Simulation summary

Y$_4$Hf$_3$Ti$_3$O$_{18}$ [Cm, no. 8] was studied in DFT (PBEsol) (remark: doubtful), where its m$_e$* equals 1.24 m_e. orthorhombic perovskite cadmium titanate [Pnma, no. 62] was studied in r2SCAN meta-GGA (remark: doubtful), where its m$_e$* equals 0.89 m_e. Ge$_5$Si$_2$ [R3m, no. 160] (at a pressure of 1.5 GPa) was studied in LAK, where its m$_e$* equals 0.27 m_e. Within r2SCAN meta-GGA, CsKIn$_2$O$_2$ [Cm, no. 8] is found to have a m$_e$* of 0.51 m_e. Within mBEEF, NaClF [I4/mmm, no. 139] (+0.8% biaxial strain parallel to (110)) is found to have a m$_e$* of 1.21 m_e. Within PBEsol+D3(BJ), BeCdSiO$_4$ [I$\bar{4}$, no. 82] (in the unit cell of BeCdGeO$_4$) is found to have a m$_e$* of 0.42 m_e. Within vdW-DF-cx, SrAsH [R3m, no. 160] (under biaxial strain of +1.5% in the (0001) plane, other dimensions fixed) is found to have a m$_e$* of 0.35 m_e. SrMg2P2O8 [P-3] was studied in DFT (PBEsol), where its m$_e$* equals 0.49 m_e.